First-principles data

Compound	Case	Theory	Remark	Internuclear distance of the titanium-oxygen bond [Å]	min. Ti-N bond distance [Å]	Maximum Ti–N bond length [Å]	Length of the Ti-O bond to the substrate [Å]	Height z (z = 0 at the top heavy atom of the adsorbate-free surface) [Å]
hydroxylated anatase TiO2(001) surface (4.7 terminal OH/nm²)	Ti atom (in C4H13N2OTi; bonded to O and 2 N, and to O of the surface) of the adsorbed product of the step O-Ti(NMe2)3* + OH → O-Ti(NMe2)2(OH)* + NMe2 (earlier: Ti(NMe2)4 binds at O-H and loses NMe2 as HNMe2), areal coverage of 0.78 per square nanometer	r2SCAN+rVV10	the real surface's full reconstruction is left out; the product may have lower forms	1.79	1.87	1.90	1.92	1.8